Relaxed structures from a DFT study of the aqueous cleavage of the Al-O bond of AlCl2(H2O)-OAl(OH)2(H2O) (a cluster model of Al2O3) by water; 3 further explicit waters, hydrolysis

They can include metastable forms and fragments. Learned potentials proposed many of the starting structures.

The reactants' complex (2 Al, 2 Cl, 14 H and 9 O atoms, singlet), relaxed in B3LYP-D4 in a continuum of water:
27
pbc="F F F"
O -2.205 0.539 1.113
Al -0.75 1.176 0.388
O -0.629 2.854 -0.01
O 0.548 0.691 1.577
O -0.366 0.253 -1.116
Al 1.168 0.149 -2.038
O 2.2 1.495 -1.642
Cl 0.665 0.028 -4.139
Cl 2.193 -1.666 -1.416
O -1.97 -2.134 1.17
O -1.952 -1.761 -1.531
O 0.718 -1.899 1.629
O 2.864 1.636 0.954
H -3.058 0.799 0.738
H -0.787 3.514 0.678
H 1.475 1.086 1.41
H 0.662 -0.317 1.669
H -1.006 -0.517 -1.305
H 1.928 2.375 -1.938
H -2.601 -2.6 1.738
H -2.165 -1.16 1.259
H -1.492 -2.455 -2.028
H -2.028 -2.101 -0.607
H -0.237 -2.12 1.492
H 1.143 -2.077 0.772
H 2.697 1.649 -0.029
H 2.985 2.563 1.212

The products' complex (2 Al, 2 Cl, 14 H and 9 O atoms, singlet), relaxed in B3LYP-D4 in a continuum of water:
27
pbc="F F F"
O 0.38 1.057 -1.074
Al 1.478 -0.05 -0.137
O 1.994 -1.262 -1.272
O 0.384 -0.799 1.112
O 2.722 0.853 0.649
Al -0.561 2.641 2.167
O -0.77 2.771 0.427
Cl -1.951 3.918 3.241
Cl 1.473 3.229 2.734
O -0.156 -2.526 -2.244
O -0.826 0.942 2.53
O -1.315 -0.101 -2.674
O -1.224 -2.66 0.257
H -0.304 0.638 -1.698
H 2.745 -1.83 -1.048
H -0.125 -0.136 1.713
H -0.254 -1.532 0.821
H 0.019 -3.216 -2.901
H -0.756 3.653 0.028
H 0.726 -2.155 -1.966
H -0.098 1.774 -0.51
H -0.867 0.674 3.459
H 2.468 1.543 1.283
H -1.005 -1.039 -2.615
H -2.207 -0.102 -2.293
H -0.906 -2.769 -0.674
H -1.066 -3.515 0.686

The products' complex (2 Al, 2 Cl, 14 H and 9 O atoms, singlet), relaxed in B3LYP-D4 in a continuum of water:
27
pbc="F F F"
O -3.066 -2.071 0.313
Al 2.693 -0.562 0.215
O 2.62 1.183 0.547
O 4.262 -1.299 0.436
O 1.996 -0.733 -1.409
Al -1.259 1.17 -0.129
O -0.818 -0.516 0.638
Cl -2.592 1.748 1.681
Cl -1.841 3.05 -1.356
O 1.518 -1.305 1.315
O -0.107 0.7 -1.608
O 0.226 2.006 0.736
O -2.742 0.229 -1.015
H -3.731 -2.143 1.017
H 3.175 1.782 0.027
H 0.105 1.423 -2.218
H 5.005 -0.961 -0.082
H -1.47 -1.246 0.682
H 0.082 2.25 1.663
H 1.682 -1.258 2.267
H -3.092 -2.918 -0.16
H 0.723 0.097 -1.532
H 1.901 -1.619 -1.784
H 0.104 -0.834 0.947
H 1.206 1.687 0.638
H -3.527 0.762 -1.221
H -3.052 -0.624 -0.609

The reactants' complex (2 Al, 2 Cl, 14 H and 9 O atoms, singlet), relaxed in B3LYP-D4 in a continuum of water:
27
pbc="F F F"
O 1.856 -1.892 -1.201
Al 1.516 -0.219 -0.805
O 2.085 0.311 0.778
O 0.186 -3.361 0.32
O -0.277 -0.227 -0.574
Al -1.569 0.17 0.746
O -0.141 0.906 1.864
Cl -3.168 -0.75 -0.688
Cl -3.068 0.694 2.398
O -1.234 -1.559 1.574
O 1.957 0.986 -2.002
O -1.773 1.93 -0.043
O 0.124 2.932 -1.544
H -0.358 -3.903 -0.271
H 2.794 0.967 0.825
H -0.182 0.663 2.802
H 0.834 -2.89 -0.274
H -0.757 -0.621 -1.321
H 0.809 0.718 1.54
H 0.587 3.663 -1.107
H -0.707 -2.258 1.061
H 1.975 0.729 -2.934
H 2.768 -2.185 -1.327
H -2.088 2.637 0.541
H -1.015 2.31 -0.599
H -1.983 -2.01 1.994
H 0.829 2.261 -1.753
